DFT results

compound, symmetry, functional, remark, relative total energy (P4/mmm phase taken as zero) [meV atom⁻¹]
MgZnO2, R-3m, PBEsol+D3(BJ), -, 4.43
hexagonal BMg3N3, -, PET-OMat-S (machine-learned potential), -, -53.49
InNb3, "Cmmm, #65", PET-OMat-S (machine-learned potential), -, 61.39
HfN2Sc, "P63/mmc, #194", HSE12s+SOC, doubtful: it includes the strain energy of another functional's geometry, 92.75
AlCuNi2, "Fm-3m, #225", RPA@r2SCAN, -, 13.60
BaSrTe2, "R-3m, #166", PET-MAD-S 1.6 (machine-learned potential), -, -17.58
Mo2NbTa, "Fm-3m, #225", HSEsol+SOC, doubtful: it includes the strain energy of another functional's geometry, -5.56